Simulation summary

When PtS2 (R-3m) (-1.2% biaxial strain in the (0001) plane) is calculated with vdW-DF-cx, the calculated band gap is 0.66 eV. Experimentally, unstrained PtS2 (P-3m1) has a band gap of 0.95 eV. When ordered Ga0.5Al0.5P0.75Sb0.25 (No. 160) (applied [0001]–[1-100] shear of +4.5%) is calculated with HSE, the calculated band gap is 0.86 eV.